According to r2SCAN meta-GGA, the recoil ejection of H from the surface of Si(100)-(2×1):H surface (initially one H per dimer atom) with HCl added at a coverage of 5.1 nm⁻² (H bonded to 1 surface Si atom and 1.55 Å lower than the highest atom, initial velocity along the outward normal, 1.18 nm² supercell, T = 0 K) (remark: Bader's method divides the host's own bonds unreliably) has a mean Bader charge on the bonded Si neighbors before the kick of 1.98 e.